DFT results

Compound & Case & Method & Result \\
\hline
gaseous CuHF⁻ & singlet, anion of: fluorohydridocopper & ωB97X-D3(BJ) & d(Cu–H) 1.519 Å; d(Cu–F) 1.855 Å; F–Cu–H valence angle 180 ° \\
gaseous CuH(dmap) & name: (1-dimethylamino-2-propoxo)hydridocopper & ωB97X-D3(BJ) & Cu(center)–H(ligand) distance 1.518 Å; d(Cu–O) 1.830 Å; d(Cu–N) 2.047 Å; H–Cu–N valence angle 104 °; H–Cu–O valence angle 168 °; N–Cu–O valence angle 88 ° \\